First-principles data

AgZn₂GaSe₄ (space group I4̄2m) was studied in DFT-r2SCAN (remark: signs depend on the cell's orientation), where its electronic part of the linear electro-optic coefficient r41 equals 2.78 pm/V and its electronic part of the linear electro-optic coefficient r63 equals 2.76 pm/V.